First-principles data

Compound & Symmetry & Theory & Atomic volume [Å^3/atom] \\
\hline
Y2MgNiO6 & P21/c & r2SCAN+U & 10.7 \\
hexagonal La$_{3}$RuAl$_{3}$Si$_{2}$ & P-62m, No. 189 & DFT (r2SCAN) & 22.1 \\
hexagonal La$_{2}$NiP$_{2}$ & P6$_{3}$/mmc, No. 194 & DFT (r2SCAN) & 22.5 \\
monoclinic CsReOF$_{6}$ & P2$_{1}$/c, No. 14 & DFT (r2SCAN) & 17.0 \\